Task: estimate the AM05 result for V2MoGe2 (No. 127).
Answer: calculated band gap E_g 0.00 eV

Q: What does MACE-MPA-0 (machine-learned potential) give for Y8CoAg2 (No. 12) (ε_[001] = -0.75%, uniaxial)?
A: The total energy per atom referenced to zero strain is 0.246 meV atom⁻¹ and the axial stress under uniaxial loading (tensile positive) is -0.399 GPa.

Q: What does DFT-PBEsol give for Ag3AsS4 (No. 31) (-1% equibiaxial strain in (100)) (remark: doubtful: the gap is so narrow that the bands may be inverted)?
A: The hole effective mass m_h* harmonically averaged over directions is 0.185 m₀.

Q: What does DFT-PBEsol give for UAl2 (No. 227)?
A: The atomic volume is 18.4 Å³ per atom.